## gas-phase dissociation SiMe3(SH) → SiMe2(SH) + CH3
ωB97M-V//ωB97X-D3(BJ) results
remark: not checked against measurements
bond dissociation energy (BDE) at 0 K: 3.95 eV

## AlMe2Cl adsorbed on AlN(0001), with NH2 on three in four of the top Al atoms and NH3 on the rest, coverage 1.00 per nm², intact
ωB97M-V//r2SCAN+rVV10 results
remark: not checked against measurements; the slab has an unscreened polarization field
adsorption energy relative to half a free dimethylaluminum chloride molecule, [AlMe2Cl]2: -0.73 eV

## Cu (Fm-3m), Co on Cu's site
PBEsol + defect scattering theory results
remark: the functionals differ widely
specific residual resistivity (dilute limit): 5.22 μΩ cm per at.%

## amorphous In-Ga-Zn-O (In:Ga:Zn = 2:1:2), 10 O atoms (those within 4 Å of the defect) at an O vacancy (charge +2; the missing O was bonded to 1 In, 1 Ga and 1 Zn; nearest metals Zn at 2.3 Å, Ga at 2.7 Å, In at 3.0 Å, In at 3.1 Å and Ga at 3.4 Å)
r2SCAN results
remark: not checked against measurements; a learned potential made the glass; without the cell's charged background, about 0.2 eV higher per unit of positive charge
average initial-state O 1s BE shift vs. the same atoms in the defect-free cell: 0.03 eV

## chlorinated monoclinic HfO2(-111), with 2.3 terminal Cl and 6.9 bridging Cl per nm²
HSE06 ΔSCF on r2SCAN+rVV10 geometries results
remark: its lab check passed, but had no case like this; its calibration, in a metal, may not carry over
binding energy Eb of the 4f7/2 level of interior hafnium approximately 6 Å deep (with respect to the vacuum level, aligned to one measured peak): 23.13 eV

## cassiterite (stannic oxide), N_O, lowest-energy configuration for each charge state
r2SCAN results
remark: the supercell may bias an open shell's anisotropy; not checked against measurements
rate of change of formation energy with (001) in-plane biaxial tensile strain at charge 0: -47 meV/%
strain derivative of the defect formation energy under uniaxial tension along [100], charge state 0: -9 meV/%

## amorphous In-Ga-Zn-O (In:Ga:Zn = 4:1:1), O atom (bonded to 2 In and 1 Ga; 2.55 Å from the defect) at interstitial H (charge -1; as H on metal; nearest metals In at 1.9 Å, Zn at 2.0 Å, In at 2.0 Å, Ga at 3.2 Å and In at 3.5 Å)
r2SCAN results
remark: such values missed their lab check; a learned potential made the glass; usually not the lowest form at this charge
¹⁷O quadrupole coupling constant (C_Q): 4.48 MHz
electric field gradient asymmetry parameter: 0.49

## gas-phase reaction GeF2(OH)2 → GeF(OH)2 + F
ωB97M-V//PBE0-D3(BJ) results
BDE at 298 K: 522.4 kJ mol⁻¹
free energy change ΔG for the reaction at 298 K, 1 bar: 480 kJ mol⁻¹
free energy change ΔG for the reaction at 500 K, 1 bar: 451 kJ mol⁻¹
free energy change ΔG for the reaction at 700 K, 1 bar: 422 kJ mol⁻¹

## Si:HfO2, monoclinic P21/c, with Si on 3.12% of cation sites and uncompensated V_O on 3.12% of O sites, zero stress, one Hf31SiO62 special quasirandom structure (SQS)
PBEsol results
remark: not checked against measurements
computed band gap (counting any defect levels): 1.4 eV

## gas-phase dissociation Rh(MeCp)(C4H6) → Rh(C4H6) + MeCp, ligand: butadiene
ωB97M-V//ωB97X-D3(BJ) results
remark: not checked against measurements
bond dissociation energy (BDE) at 0 K: 4.23 eV

## an O vacancy holding two H in amorphous In-Ga-Zn oxide (In:Ga:Zn = 1:2:1), 8 sampled sites that can trap electrons, Fermi level at the conduction band minimum
HSE06 results
remark: a learned potential made the glass; not checked against measurements
fraction of sites where charge state +2 has the lowest formation energy: 100 %

## pristine NiAl(110), Ta atom (bonded to 5 F, and to Ni of the surface) of intact adsorbed TaF5, adsorbate coverage of 1.08 per nm²
r2SCAN+rVV10 results
shortest Ta–F bond: 1.86 Å
length of the longest tantalum–fluorine bond: 2.15 Å
bond length between adsorbate Ta and surface Ni: 2.48 Å
height along the surface normal, measured from the adsorbate-free slab's topmost heavy atom: 2.3 Å